- amorphous InGaZnO4 cooled from the melt at 3 K/ps, In atom (neighbours O at 2.04, 2.16, 2.19, 2.23, 2.24 and 2.63 Å; nearest metal In at 3.22 Å; 2.28 Å from the defect) at interstitial H (charge +1; as a hydroxyl; nearest metals In at 2.3 Å, Zn at 2.4 Å, Zn at 2.4 Å, Ga at 2.7 Å and In at 2.8 Å): r2SCAN (remark: not checked against measurements; a learned potential made the glass; includes a lasting rearrangement of the glass; without the cell's charged background, about 0.2 eV higher per unit of positive charge; with the core hole its sign may differ) initial-state In 1s core-level shift (CLS) from the mean In binding energy in the defect-free film 0.01 eV, initial-state In 1s core-level binding energy shift relative to the same atom in the defect-free structure 0.51 eV
- isolated slab of 8 cation layers cleaved from bulk α-Al2O3 (corundum, R-3c) along the (01-12) plane, H2O adsorbed on both surfaces at 1 per 24 Å² each, indexed to lattice parameters 4.8, 4.8 and 13.0 Å: one-shot HSE06 on r2SCAN+rVV10 orbitals and geometries (remark: not checked against measurements; sensitive to the arrangement of H) ionisation potential shift relative to the clean slab (measured from the bulk valence band maximum, averaged over the two faces) -0.24 eV
- gaseous formic acid (HCOOH), O atom (bonded to H and C), isolated molecule: r2SCAN on r2SCAN+rVV10 geometries ground-state partial charge on O from Bader analysis -1.18 e, Bader charge on core-ionised O, counting the hole's positive charge -0.68 e
- (101) face of alpha-cristobalite SiO2 carrying 4.9 hydroxyls per square nanometre as single silanols, C atom (in C5H15N2Si; bonded to 3 H and Si) of the adsorbed product of the step O-H* + SiMe2(NMe2)2 → O-SiMe(NMe2)2* + CH4, 0.61 nm⁻² coverage: r2SCAN on r2SCAN+rVV10 geometries (remark: the product may have lower forms) ground-state partial charge on C from Bader analysis -0.79 e, Bader charge on core-ionised C, counting the hole's positive charge -1.40 e, ΔN_Bader of the adsorbate (core-hole state minus ground state, overestimates charge transfer) 0.07
- ordered Hf0.5Zr0.5O2 [Cmmm, #65], silicon-on-oxygen substitution (SiO), at the 4g position coordinated by 1 Hf and 2 Zr atoms, mean bond length 2.10 Å, optimal growth conditions for incorporation, with Si and O chemical potentials of -0.02 and -4.64 eV referenced to the pure elements: r2SCAN with HSE06 band edges (remark: the host itself is unstable; the chemical potentials are unsure; not checked against measurements) formation energy E_f of the defect with charge -2 for a Fermi level at the top of the valence band 13.74 eV, formation energy E_f of the defect with charge -3 for a Fermi level at the top of the valence band 18.29 eV, formation energy E_f of the defect with charge -4 for a Fermi level at the top of the valence band 23.02 eV
- reaction Ru(PhEt)(chd)* → Ru(chd)* + PhEt* on Ru(0001) precovered with 7.5 NH per nm², 1.59 nm² cell, PhEt: ethylbenzene, chd: 1,3-cyclohexadiene: harmonic transition-state theory on RPBE//rev-vdW-DF2 (remark: DFT didn't follow the whole path; may be too fast, as any rise to the separated fragments isn't counted; the reactant is unbound in this method, so this means little) log₁₀ of the forward rate constant kf (s⁻¹) at 200 °C -10.9, log₁₀ of the forward rate constant kf (s⁻¹) at 300 °C -6.8, log₁₀ of the forward rate constant kf (s⁻¹) at 400 °C -3.9
- the gas-phase dissociation AlCl3(SMe2) → AlCl3 + Me2S: PBE0-D3(BJ)//ωB97X-D3(BJ) (remark: not checked against measurements) D_0 1.34 eV
- SiHCl3 adsorbate on a fluorinated wurtzite-type ZnO(10-10) slab, 11.9 F atoms/nm², molecular adsorbate, areal density 0.75 nm⁻²: r2SCAN+rVV10 (remark: the surface is metastable, as it has a lower form; at best metastable, as a reacted form is lower in r2SCAN+rVV10) surface preparation energy (distortion to the adsorption geometry) 0.06 eV, adsorbate deformation energy 0.01 eV, interaction energy of adsorbate and substrate frozen in their adsorbed geometries -0.62 eV, nonlocal dispersion contribution to the adsorption energy -0.32 eV, ΔZPE_ads 0.02 eV, highest harmonic wavenumber of the adsorbate 2321 cm-1
- amorphous ternary oxide containing indium and gallium in a mole ratio of 3 to 1, Ga atom (with a share of the trapped electrons; neighbours O at 1.85, 1.88 and 1.93 Å; nearest metal In at 2.56 Å; 4.25 Å from the defect) at interstitial H (charge -1; as a hydroxyl; nearest metals In at 2.7 Å, In at 2.7 Å, In at 2.7 Å, Ga at 2.8 Å and In at 3.2 Å): r2SCAN ΔSCF (remark: not checked against measurements; a learned potential made the glass; metals trap two of the electrons, and in HSE06 such forms are almost never as stable as charge +1; includes a lasting rearrangement of the glass; without the cell's charged background, about 0.2 eV higher per unit of positive charge) Ga 2p core-level binding energy shift relative to the Ga average in the defect-free film -0.18 eV
- pristine W(110), reaction MoOCl4 → MoOCl3* + Cl* at a full inhibitor layer of aniline (bound by aniline → C6H6N* + ½ H2; 2.0 per nm²), less one molecule per cell,, in-plane cell area 1.48 nm², pressure of the gas 10 Pa: transition-state theory on rev-vdW-DF2//r2SCAN+rVV10 (remark: not checked against measurements; the product can fall back, so it assumes a further step that takes 1 s; with estimated vibrations) common logarithm of the net per-site reaction rate in s⁻¹ at 250 °C, competition from other reactions ignored 3.6, common logarithm of the net per-site reaction rate in s⁻¹ at 400 °C, competition from other reactions ignored 2.9, common logarithm of the net per-site reaction rate in s⁻¹ at 550 °C, competition from other reactions ignored 2.4
- intermediate of the gas-phase oxidative addition Ru(C2H5)Cp(CO) + H2 → RuH2(C2H5)Cp(CO), singlet spin state, old bonds retained alongside the new: PW6B95-D3(BJ)//ωB97X-D3(BJ) (remark: not checked against measurements) enthalpy minus the summed enthalpies of the isolated reactants, all at 298 K -27.1 kJ/mol
- cubic yttrium oxide [Ia-3, #206], silicon interstitial (Si_{i}), Δμi = 0 for all elements, relative to the elemental phases: r2SCAN with HSE06 band edges (remark: a lower state may be missing; an unsure finite-size correction; not checked against measurements) formation energy with the Fermi level at midgap 0.64 eV, thermodynamically stable charge state at EF = E_VBM + Eg/2 4 e
- the reaction AlI3* → AlI2* + I* on Al/Rh-terminated RhAl(110): harmonic transition-state theory on rev-vdW-DF2 (remark: this method missed its lab check on barriers; it probably has a faster way to split; no saddle, as the path falls straight to the products) log₁₀ of the forward rate constant kf (s⁻¹) at 200 °C 12.9, log₁₀ of the forward rate constant kf (s⁻¹) at 300 °C 12.8, log₁₀ of the forward rate constant kf (s⁻¹) at 400 °C 12.6, log₁₀ of the surface reaction probability per collision from the gas phase at 300 °C 0.0
- TiO2/HfO2 superlattice (rutile phase, (001) stacking), 1 and 3 cation planes in turn, stress-free, space group Cmmm: PBEsol (remark: not checked against measurements) lowest Γ-point optical phonon frequency (24-atom cell, no LO-TO splitting) 51 cm-1, max. optical phonon freq. at Γ (24-atom cell, no NAC) 800 cm-1
- Si(111), with one OH on each top Si atom, Hf atom (in Cl3Hf; bonded to 3 Cl, and to 3 O of the surface) of the adsorbed product of the step O-H* + HfCl4 → O-HfCl3* + HCl, coverage 0.87 per nm²: r2SCAN ΔSCF on r2SCAN+rVV10 geometries (remark: its lab check passed, but had no case like this; an idealized termination; its calibration, in a metal, may not carry over; the product may have lower forms; less sure, as electrons probably drifted into a level that the hole pulls down; less sure for a transition metal in a compound) BE(Hf 4f7/2) relative to E_vac of the surface prior to adsorption (single-line experimental calibration) 21.36 eV
- one Br solute atom at a substitutional site 1.9 Å under the FM Co(0001) surface: rev-vdW-DF2 (remark: this method missed its lab check on pure metals) energy to replace cobalt with bromine, using ferromagnetic solid cobalt and gas-phase HBr minus ½ H2 as reservoirs 3.33 eV, segregation energy E_seg with respect to the same type of site at a depth of 4.0 Å (negative if this site is favoured) 0.24 eV